Simulation summary

[RPBE] diffusion of carbon along the Σ3 (112)[1-10] symmetrical tilt grain boundary in face-centered cubic copper (remark: the same calculation in r2SCAN missed its lab check): Q along [1-10] (formation + migration) = 0.48 eV, Q along [11-1] (formation + migration) = 1.19 eV, activation energy difference relative to bulk diffusion, along the easiest direction = -0.57 eV, activation energy in the easiest direction minus the bulk value, plus the segregation energy = -0.97 eV
[DFT (PBEsol)] interfacial diffusion of O at the Cu(111)/TaN(0001) coincidence interface with N-terminated WC-type TaN, domain-matched at 4:3 surface unit cells, 30° twist, TaN carrying strains of -0.6% and -0.6% (remark: the same calculation in r2SCAN missed its lab check; an idealized interface): Q along [-101] (formation + migration) = 0.82 eV, Q along [1-21] (formation + migration) = 0.82 eV, activation energy difference relative to bulk diffusion, along the easiest direction = 0.24 eV, activation energy in the easiest direction minus the bulk value, plus the segregation energy = -0.01 eV
[DFT (PBEsol)] Y diffusing along the Σ11 (113)[1-10] STGB of fcc Ir (remark: the same calculation in r2SCAN missed its lab check): Q along [1-10] (formation + migration) = 3.51 eV, Q along [33-2] (formation + migration) = 4.26 eV, activation energy difference relative to bulk diffusion, along the easiest direction = -0.55 eV, activation energy in the easiest direction minus the bulk value, plus the segregation energy = -1.58 eV
[r2SCAN meta-GGA] Ta diffusion along the Σ5 (001) twist grain boundary in fcc Rh (remark: this method missed its lab check): Q along [310] (formation + migration) = 1.97 eV, Q along [-130] (formation + migration) = 1.97 eV
[r2SCAN meta-GGA] boundary diffusion of Ge along the commensurate (coincidence) Cu(111)/3C-SiC(111) interface, Si termination, domain-matched at 13:9 surface unit cells, 13.9° twist, SiC carrying strains of -1.4% and -1.4% (remark: this method missed its lab check; an idealized interface): Q along [-101] (formation + migration) = 1.89 eV, Q along [1-21] (formation + migration) = 1.89 eV, activation energy difference relative to bulk diffusion, along the easiest direction = 0.14 eV, activation energy in the easiest direction minus the bulk value, plus the segregation energy = -0.31 eV
[RPBE] diffusion of Sn in bulk bcc Mo (remark: the same calculation in r2SCAN missed its lab check): diffusion activation energy Q, including any defect formation = 3.71 eV
[r2SCAN meta-GGA] Ag diffusion along the coincidence interface of Cu(111) with N-terminated wurtzite AlN(000-1), domain-matched at 13:9 surface unit cells, 13.9° twist, AlN carrying strains of -2.2% and -2.2% (remark: this method missed its lab check; an idealized interface; the cell's two interfaces act on each other across the thin layer): Q along [-101] (formation + migration) = 0.86 eV, Q along [1-21] (formation + migration) = 0.86 eV, activation energy difference relative to bulk diffusion, along the easiest direction = -0.94 eV, activation energy in the easiest direction minus the bulk value, plus the segregation energy = -1.31 eV
[RPBE] Si diffusion along the Σ19 (116)[1-10] symmetric tilt grain boundary in bcc W (remark: the same calculation in r2SCAN missed its lab check): Q along [1-10] (formation + migration) = 1.48 eV, Q along [33-1] (formation + migration) = 4.22 eV
[RPBE] O diffusing along the Σ11 (113)[1-10] STGB of fcc Al (remark: the same calculation in r2SCAN missed its lab check): Q along [1-10] (formation + migration) = 0.64 eV, Q along [33-2] (formation + migration) = 0.86 eV, activation energy difference relative to bulk diffusion, along the easiest direction = -0.37 eV, activation energy in the easiest direction minus the bulk value, plus the segregation energy = -0.46 eV
[RPBE] Cl diffusion along the coincidence interface of Cu(111) with bcc Ta(110), commensurate 14:10 supercell, rotated 10.2°, with Ta strained 3.1%/-2.7% (remark: the same calculation in r2SCAN missed its lab check; an idealized interface): Q along [-101] (formation + migration) = 1.93 eV, Q along [1-21] (formation + migration) = 1.93 eV, activation energy difference relative to bulk diffusion, along the easiest direction = 0.68 eV, activation energy in the easiest direction minus the bulk value, plus the segregation energy = -0.52 eV
[DFT (PBEsol)] interphase-boundary diffusion of Co along coincidence-matched Ru(0001)/Ti-terminated TiN(111), domain-matched at 16:13 surface unit cells, 13.9° twist, TiN carrying strains of 0.3% and 0.3% (remark: the same calculation in r2SCAN missed its lab check; an idealized interface): Q along [2-1-10] (formation + migration) = 4.42 eV, Q along [01-10] (formation + migration) = 4.42 eV, activation energy difference relative to bulk diffusion, along the easiest direction = -0.78 eV, activation energy in the easiest direction minus the bulk value, plus the segregation energy = -1.20 eV
[DFT (PBEsol)] S diffusion in bulk hcp Ru (remark: the same calculation in r2SCAN missed its lab check): diffusion activation energy Q, including any defect formation = 3.23 eV